Calculations on W2RuIr4Cu (P3m1) with SG4 yield a D(E) averaged from about 0.2 eV below to about 0.2 eV above EF of 0.739 states/eV per atom.

Calculations on Co6Al5CdSi3 (P31m) (middle pair) with HSE12s (remark: doubtful: it includes the strain energy of another functional's geometry) yield a pair interaction energy E_int (negative values indicate attraction) of -0.239 eV.

With HSE12s, we obtain for a neutral gadolinium monovacancy (V_{Gd}) in GdCu4In (F-43m) (24-atom cell) (remark: doubtful) a maximum spin magnetic moment on a single atom of 6.936 μ_B.

With PBEsol, we obtain for a neutral Ru-on-Co antisite in CrRu2Co (P4/mmm) (32-atom cell) a D(E) averaged from about 0.4 eV below to about 0.4 eV above EF of 1.124 states/eV per atom, a near-EF spin polarization of 7.91 % and a maximum spin magnetic moment on a single atom of 0.334 μ_B.

With r2SCAN+SOC, we obtain for the (001) surface of V3Ru (Cmcm) (10.4 Å film) a D(E) averaged from about 0.2 eV below to about 0.2 eV above EF of 0.902 states/eV per atom.

With AM05, we obtain for Li2TlAsSe4 (I-42m) a formation energy from the elements of -0.55 eV per atom.

Calculations on the Mg2Pd3Zn4(010) surface (C2/m) (7.8 Å film) with optB88-vdW yield a work function φ of 3.83 eV.

Calculations on Bi6S11I (P1) (middle pair) with rVV10 yield a pair interaction energy E_int (negative values indicate attraction) of -0.900 eV.